Simulation summary

With r2SCAN, we obtain for monoclinic Cu₂SiS₃ (Cc, no. 9) a conduction-band effective mass at 6° from the normal to the (001) plane of 0.23 m_e, a conduction-band effective mass at 6° from the a axis of 0.40 m_e and an effective mass of electrons along the crystallographic b axis of 0.43 m_e.

With r2SCAN+rVV10, we obtain for copper ruthenium oxide (Cu₂RuO₅) (P4mm, no. 99) a conduction-band effective mass parallel to the ab plane of 0.73 m_e and an electron m* (∥ c) of 44 m_e.

With r2SCAN+rVV10, we obtain for potassium terbium erbium sulfide (K₄Tb₃ErS₈) (R3̄m, no. 166) a conduction-band effective mass parallel to the ab plane of 0.53 m_e and an electron m* (∥ c) of 0.75 m_e.

With r2SCAN, we obtain for Cs₃Bi(AsO₄)₂ (P3̄m1, no. 164) a conduction-band effective mass parallel to the ab plane of 0.34 m_e and an electron m* (∥ c) of 2.6 m_e.

With r2SCAN, we obtain for wolframite-type gallium niobate a conduction-band effective mass at 18° from the normal to the (001) plane of 0.70 m_e, an effective mass of electrons along the crystallographic b axis of 1.7 m_e and a conduction-band effective mass at 18° from the a axis of 2.0 m_e.

Calculations on CaThSi2O7 (C2) with r2SCAN yield a me* at 12° from c of 0.53 m_e, an effective mass of electrons along the crystallographic b axis of 0.73 m_e and a mn* at 12° to the bc-plane normal of 0.75 m_e.

With r2SCAN, we obtain for LiSr2AtO6 (C2/m) an effective mass of electrons along the crystallographic b axis of 0.66 m_e, a mn* at 5° to the bc-plane normal of 0.88 m_e and a me* at 5° from c of 0.99 m_e.

With r2SCAN, we obtain for lithium copper tantalum sulfide (Li₃Cu₃Ta₂S₈) (I222, no. 23) an effective mass of electrons along the crystallographic b axis of 1.7 m_e, an effective electron mass in the a direction of 2.8 m_e and an electron m* (∥ c) of 7.8 m_e.

With r2SCAN+rVV10, we obtain for GeBi2Po4 (R-3m) a conduction-band effective mass parallel to the ab plane of 0.081 m_e and an electron m* (∥ c) of 0.17 m_e.

Calculations on Rb5NdO4 (Pmmn) with r2SCAN+rVV10 yield an effective electron mass in the a direction of 0.45 m_e, an effective mass of electrons along the crystallographic b axis of 0.46 m_e and an electron m* (∥ c) of 0.49 m_e.

Calculations on beta-palladium(II) chloride with r2SCAN+rVV10 yield a conduction-band effective mass parallel to the ab plane of 2.7 m_e and an electron m* (∥ c) of 1.7 m_e.

With r2SCAN, we obtain for praseodymium oxysulfide (P3̄m1, no. 164) a conduction-band effective mass parallel to the ab plane of 0.61 m_e and an electron m* (∥ c) of 0.85 m_e.

Calculations on thallium terbium erbium selenide (Tl₃TbEr₂Se₆) (C2/m, no. 12) with r2SCAN+rVV10 yield an effective electron mass in the a direction of 0.62 m_e, an effective mass of electrons along the crystallographic b axis of 0.65 m_e and an effective electron mass along c* of 1.1 m_e.

With r2SCAN, we obtain for bismuth titanate (Aea2, no. 41) an electron m* (∥ c) of 1.0 m_e and an effective electron mass in the a direction of 1.3 m_e.

With r2SCAN, we obtain for lanthanum copper selenide (LaCu₃Se₃) (P3̄1m, no. 162) a conduction-band effective mass parallel to the ab plane of 0.89 m_e and an electron m* (∥ c) of 0.97 m_e.

With r2SCAN, we obtain for La4Al2O9 (P21/c) a conduction-band effective mass at 3° from the normal to the (001) plane of 0.60 m_e, an effective mass of electrons along the crystallographic b axis of 0.66 m_e and a conduction-band effective mass at 3° from the a axis of 0.72 m_e.

With r2SCAN+U+rVV10, we obtain for cobalt rhenium oxide (CoRe₂O₈) (P3̄m1, no. 164) a conduction-band effective mass parallel to the ab plane of 4.7 m_e and an electron m* (∥ c) of 19 m_e.

With r2SCAN+rVV10, we obtain for BaGaBi intermetallic (P3m1, no. 156) a conduction-band effective mass parallel to the ab plane of 0.26 m_e and an electron m* (∥ c) of 0.50 m_e.

Calculations on NaCrP2S7 (C2) with r2SCAN yield an effective mass of electrons along the crystallographic b axis of 1.7 m_e, a conduction-band effective mass at 15° from the normal to the (001) plane of 13 m_e and a conduction-band effective mass at 15° from the a axis of 35 m_e.

Calculations on BaNi3V2O8(OH)2 (R-3m) with r2SCAN+U yield a conduction-band effective mass parallel to the ab plane of 10 m_e and an electron m* (∥ c) of 16 m_e.

Calculations on C8H8O5 (P-1) with r2SCAN+rVV10 yield an effective electron mass at 8° to the [111] direction of 3.9 m_e, an effective mass of electrons at an angle of 18° to the crystallographic b axis of 4.8 m_e and an effective electron mass at 12° to the [101̄] direction of 23 m_e.

Calculations on AgGaCr₂O₈·2H₂O (P1̄, no. 2) with r2SCAN yield an effective electron mass at 15° to the [11̄0] direction of 2.7 m_e, a conduction-band effective mass at 18° from the normal to the (001) plane of 4.3 m_e and an effective electron mass at 9° to the [110] direction of 6.4 m_e.

Calculations on zinc beryllium telluride (ZnBe₂Te₃) (Cc, no. 9) with r2SCAN yield an effective mass of electrons along the crystallographic b axis of 0.27 m_e, a mn* at 33° to the bc-plane normal of 0.34 m_e and a me* at 33° from c of 1.4 m_e.

With r2SCAN, we obtain for cesium copper aluminum fluoride (CsCuAlF₆) (Imma, no. 74) an effective electron mass in the a direction of 7.5 m_e.

With r2SCAN, we obtain for Ca4SnS5 (I4/mmm) a conduction-band effective mass parallel to the ab plane of 0.11 m_e.

With r2SCAN, we obtain for silver magnesium fluoride (AgMgF₄) (P2₁/c, no. 14) an electron m* (∥ c) of 11 m_e.

With r2SCAN+U, we obtain for sodium cerium yttrium oxide (Na₃CeY₂O₆) (C2/m, no. 12) an effective electron mass at 16° to the [101] direction of 1.2 m_e, an effective mass of electrons along the crystallographic b axis of 1.3 m_e and an effective electron mass at 14° to the [101̄] direction of 1.3 m_e.

Calculations on BaAg₂SnSeS₃ (P1, no. 1) with r2SCAN+rVV10 yield an effective electron mass m*e (∥ [011]) of 0.22 m_e, an effective electron mass m*e (∥ [101]) of 0.31 m_e and an effective electron mass m*e (∥ [110]) of 0.47 m_e.

Calculations on germanium dibromide (Cmce, no. 64) with r2SCAN+rVV10 yield an effective electron mass in the a direction of 0.28 m_e, an effective mass of electrons along the crystallographic b axis of 0.30 m_e and an electron m* (∥ c) of 1.8 m_e.

With r2SCAN+U, we obtain for sodium lithium iron oxide (Na₂Li₃FeO₄) (Pnnm, no. 58) an electron m* (∥ c) of 7.3 m_e, an effective mass of electrons along the crystallographic b axis of 21 m_e and an effective electron mass in the a direction of 43 m_e.

Calculations on Zn3B7O13F (R3c) with r2SCAN yield a conduction-band effective mass parallel to the ab plane of 0.65 m_e and an electron m* (∥ c) of 0.77 m_e.

Calculations on Rb₅SiO₄(OH) (C2/m, no. 12) with r2SCAN yield a conduction-band effective mass at 22° from the a axis of 0.45 m_e, an effective mass of electrons along the crystallographic b axis of 0.47 m_e and an effective electron mass at 3° to the [101] direction of 0.52 m_e.